Calculated properties

1. post-reaction complex for the gas-phase ligand metathesis Co(CH2CHCH2)(CO)3 + BH3 → CoH(CO)3 + BH2CH2CHCH2, singlet: ωB97X-D3(BJ) entropy relative to the separated reactants at 298 K and 1 bar -152.6 J/(mol K), d(Co–B) of the additional bond between the reactants 2.62 Å, Mayer bond index of the additional Co–B bond joining the two reactants 0.26, sum of Hirshfeld atomic charges Σq over the fragment from reactant 1 0.19 e
2. post-reaction complex for the gas-phase ligand metathesis MoF5 + Al(CH3)3 → Mo(CH3)F4 + Al(CH3)2F, doublet: ωB97X-D3(BJ) (ωB97X-V for some structures) entropy relative to the separated reactants at 298 K and 1 bar -176.0 J/(mol K)
3. the product complex of the gas-phase reaction SiCl3(CH2CH2CH3) + Si(NH2)(OSiH3)3 → SiCl2(NH2)(CH2CH2CH3) + SiCl(OSiH3)3, singlet; second reactant: a molecular model of an amino group on oxide; surface modeled: silicon oxynitride: ωB97X-D3(BJ) entropy relative to the separated reactants at 298 K and 1 bar -200.7 J/(mol K), sum of Hirshfeld atomic charges Σq over the fragment from reactant 1 0.01 e
4. reactant complex of the gas-phase reaction Al(CH3)3 + cyclo[NHSiH2NHSiH2] → Al(cyclo[NSiH2NHSiH2])(CH3)2 + CH4, singlet; second reactant: a molecular model of a silazane ring of two Si; surface modeled: silicon nitride: ωB97X-D3(BJ) (remark: a structure keeps a stray imaginary mode) entropy relative to the separated reactants at 298 K and 1 bar -171.6 J/(mol K)
5. an intermediate of the gas-phase silylation PtCl2(CO)2 + SiH2Cl2 → Pt(SiHCl2)Cl(CO)2 + HCl, singlet, whose only reacting bonds are the old Pt-Cl and the new Pt-Si: ωB97X-D3(BJ) entropy relative to the separated reactants at 298 K and 1 bar -163.1 J/(mol K), d(Pt–H) of the additional bond between the reactants 1.55 Å, Mayer bond index of the additional Pt–H bond joining the two reactants 0.79, d(Cl–Si) of the shorter extra bond linking the two reactants 2.97 Å, MBO(Cl–Si) for the shorter additional inter-reactant bond 0.14, length of the longer additional bond between the reactants (Cl-Si) 4.77 Å
6. product complex of the gas-phase ligand exchange Ni(acac)2 + AlCl3 → Ni(acac)Cl + Al(acac)Cl2, triplet; acac: acetylacetonate: ωB97X-D3(BJ) (remark: a ground state's spin is unsure) entropy relative to the separated reactants at 298 K and 1 bar -198.2 J/(mol K)
7. an intermediate of the gas-phase reaction MoCl5 + Si(NH2)3 → MoCl4 + SiCl(NH2)3, triplet, with both the old and the new bonds, off the path; second reactant: a molecular model of a K centre, which is a threefold Si with an unpaired electron; surface modeled: silicon nitride: ωB97X-D3(BJ) entropy relative to the separated reactants at 298 K and 1 bar -169.0 J/(mol K), sum of Hirshfeld atomic charges Σq over the fragment from reactant 1 -0.33 e, total spin population on the atoms of the first reactant 1.99
8. gas-phase encounter complex of WCl5 and Si(NH2)(OSiH3)3 leading to W(NH2)Cl4 and SiCl(OSiH3)3, doublet; second reactant: a molecular model of an amino group on oxide; surface modeled: silicon oxynitride: ωB97X-D3(BJ) entropy relative to the separated reactants at 298 K and 1 bar -207.0 J/(mol K), sum of Hirshfeld atomic charges Σq over the fragment from reactant 1 -0.11 e, total spin population on the atoms of the first reactant 0.98